At the level of a mean-field microkinetic model on rev-vdW-DF2 (worse than guessing on published processes), Rh thermal ALD on Rh(100) with Rh(C₂H₄)₂(acac) as precursor and H₂ as co-reactant (doses: 10 Pa for 2 s then 100 Pa for 10 s, with 5 s purges, acac: acetylacetonate) (remark: this model missed its lab check; the model has no sink for the precursor's carbon, so any that stays limits growth; no growth of Rh; that may be false, as this functional puts deposition too far uphill) shows a net Rh atom uptake per ALD cycle at 100 °C of 0.0064 atoms/nm², a net Rh atom uptake per ALD cycle at 200 °C of 0.12 atoms/nm² and a net Rh atom uptake per ALD cycle at 400 °C of 0.12 atoms/nm².